DFT results

r2SCAN+rVV10 predicts that C17H12F4O (#2) has an electron band mass of 13.00 mₑ.

r2SCAN+rVV10 predicts that Cl3H2IK6 (#12) has an electron band mass of 0.87 mₑ.

DFT (r2SCAN) predicts that hafnium zirconate (HfZrO4) (#14) has an electron band mass of 1.00 mₑ.

r2SCAN+rVV10 predicts that CaIn2Te4 (Cccm) has an electron band mass of 0.31 mₑ.

DFT (r2SCAN) gives Cu2O4Y (#88) an electron band mass of 1.10 mₑ.

r2SCAN+rVV10 predicts that C8H5F (P21) has an electron band mass of 5.30 mₑ.

r2SCAN+rVV10 predicts that half-Heusler RhSbTh has an electron band mass of 0.40 mₑ.

r2SCAN+rVV10 gives Al2P3Rb3 (#11) an electron band mass of 0.70 mₑ.

r2SCAN+U+rVV10 predicts that Br6ISV3 (#8) has an electron band mass of 4.30 mₑ.

r2SCAN+rVV10 predicts that C18H12N2O2 (#2) has an electron band mass of 8.40 mₑ.

r2SCAN+rVV10 gives BiGaTe (#8) an electron band mass of 0.34 mₑ.

DFT (r2SCAN) gives Mg6MnN5 (P63/mcm) an electron band mass of 1.30 mₑ.

DFT (r2SCAN) gives CdC7H2O6·3H2O (#1) an electron band mass of 5.90 mₑ.

DFT (r2SCAN) predicts that FeINa2O6 (#14) has an electron band mass of 1.00 mₑ.

r2SCAN+rVV10 gives 2H-vanadium(IV) sulfide an electron band mass of 1.80 mₑ.

r2SCAN+rVV10 gives PuRbSe3Tl (#11) an electron band mass of 9.70 mₑ.

r2SCAN+rVV10 gives Cs2O4SbTl (#82) an electron band mass of 1.10 mₑ.

r2SCAN+U+rVV10 predicts that VI2·2H2O (#2) has an electron band mass of 2.20 mₑ.

r2SCAN+U gives Ca2CoScO6 (P21/c) an electron band mass of 2.50 mₑ.

r2SCAN+rVV10 gives KRb2Te4U (#10) an electron band mass of 3.50 mₑ.

DFT (r2SCAN) gives MnNa2S6Zr2 (#12) an electron band mass of 1.00 mₑ.

r2SCAN+rVV10 predicts that K4Se8Sn3 (#68) has an electron band mass of 0.53 mₑ.

r2SCAN+rVV10 gives K3ScTe3 (#12) an electron band mass of 3.20 mₑ.

r2SCAN+rVV10 predicts that Ag2ErTe4Tm (#35) has an electron band mass of 0.52 mₑ.

DFT (r2SCAN) gives NaGdTiO4 (Pbcm) an electron band mass of 0.94 mₑ.

r2SCAN+U predicts that Zn2FeV3O8 (R-3m) has an electron band mass of 6.40 mₑ.

r2SCAN+rVV10 predicts that C4H7CuNO5 (#14) has an electron band mass of 7.30 mₑ.

DFT (r2SCAN) gives Ca2O8Se3 (#2) an electron band mass of 2.30 mₑ.

DFT (r2SCAN) gives calcium squarate (CaC4O4) (#141) an electron band mass of 2.50 mₑ.

DFT (r2SCAN) gives Ba8Ca3O24SrW4 (#2) an electron band mass of 0.92 mₑ.

r2SCAN+U predicts that Zn2VO4 (C2/m) has an electron band mass of 3.70 mₑ.

r2SCAN+U predicts that GaO6Sc2V (#146) has an electron band mass of 21.00 mₑ.